DFT-PBEsol gives NaKTe (space group P-62m) a lowest optical phonon at the zone centre (negative if imaginary) of -40.61 cm⁻¹.
DFT-PBEsol gives LaInSe3 (space group P21/m) a transverse speed of sound in a polycrystal of 1.442 km/s and an elastic Debye temperature of 158.1 K.
r2SCAN+SOC predicts that TiZr2Ru (space group I4/mmm) has a density of states within about 0.2 eV of the Fermi level of 0.964 states/eV per atom.
DFT-PBEsol predicts that AuCuSn (space group I4/mmm) has a density of states within about 0.2 eV of the Fermi level of 0.296 states/eV per atom, a shear modulus (Hill average) of 34.23 GPa, a Young's modulus (Hill average) of 92.99 GPa, an elastic constant C11 of 142.5 GPa, an elastic constant C12 of 79.18 GPa and an elastic constant C13 of 93.40 GPa.
DFT-PBEsol predicts that Co2CuAl (space group I4/mmm) has a formation energy of -0.1 eV/atom.
HISS predicts that manganese disilicide (space group P6_422) has a density of states within about 0.2 eV of the Fermi level of 0.268 states/eV per atom, a spin polarisation near the Fermi level of 7.41 % and a largest spin moment on one atom of 3.668 μB.
DFT-PBEsol predicts that Y2RuNiZn (space group Imm2) has a formation energy of -0.4 eV/atom.
DFT (LDA) predicts that beta-zirconium monosilicide has a lowest optical phonon at the zone centre (negative if imaginary) of 163.8 cm⁻¹.
DFT-HSE06 gives Hf2Mn (space group I4/mmm) (on the lattice of Ta2Mn) a lowest optical phonon at the zone centre (negative if imaginary) of 117.6 cm⁻¹.
DFT-HSE06 predicts that ScRh2Si2 (space group I4/mmm) has a density of states within about 0.2 eV of the Fermi level of 0.333 states/eV per atom.
SCAN gives LaTiPt2Al (space group I-4m2) (on the lattice of SrTiPt2Al) a density of states within about 0.2 eV of the Fermi level of 1.004 states/eV per atom.
DFT-PBEsol gives Ag3Pd (space group Pm-3m) a volume of 16 Å³/atom.
SevenNet-0 (machine-learned potential) predicts that Sc2NiAg (space group P4/mmm) has a lowest optical phonon at the zone centre (negative if imaginary) of 85.13 cm⁻¹.
vdW-DF3-opt2 gives Al6P2AsSb3 (space group P3m1) (-3% biaxial strain in the (11-20) plane) an energy relative to the unstrained cell of 18.16 meV/atom and a mean in-plane stress, positive in tension of -3.719 GPa.
LDA+SOC predicts that Ti2Ta5Mo (space group I4/mmm) has a density of states within about 0.2 eV of the Fermi level of 1.497 states/eV per atom.
HSEsol predicts that InGa5P6 (space group P-4m2) (on the lattice of InGa5As6) has a calculated band gap of 1.4 eV.
DFT-HSE06 predicts that YCuOSe (space group P4/nmm) (at 7.5 GPa) has a calculated smallest direct gap of 2.795 eV. Experiment gives YCuOSe (P4/nmm) at ambient pressure an optical gap of 2.58 eV (polycrystal, bulk).
DFT-PBEsol predicts that CuNbO3 (space group C2/m) (+2% biaxial strain in the (001) plane) has an energy relative to the unstrained cell of 3.105 meV/atom and a mean in-plane stress, positive in tension of 1.829 GPa.
AM05 gives KNaZrCl6 (space group I-4) a formation energy of -1.8 eV/atom.
DFT-PBEsol gives ordered Sc2In0.5Ga0.5N (space group P-6m2) a lattice constant a of 3.213 Å, a lattice constant c of 14.37 Å, a density of 5.072 g/cm³ and a mean distance to the nearest neighbour of 2.412 Å.
DFT-r2SCAN gives Cd6SSeTe4 (space group P3m1) a volume of 32 Å³/atom.
DFT-PBEsol predicts that IrAg7 (space group Fm-3m) (-1.5% biaxial strain in the (001) plane) has a calculated band gap of 0.0 eV.
GAM predicts that Ag4TiTe4 (space group I-42m) has a hole mass (harmonic mean over directions) of 1.578 m_e, a shear modulus (Hill average) of 9.64 GPa, a Young's modulus (Hill average) of 25.23 GPa, an elastic constant C11 of 31.57 GPa and an elastic constant C12 of 16.36 GPa.
r2SCAN+rVV10 predicts that ordered Hg0.25Mg0.75O (space group P-4m2) has a hole mass (harmonic mean over directions) of 1.387 m_e.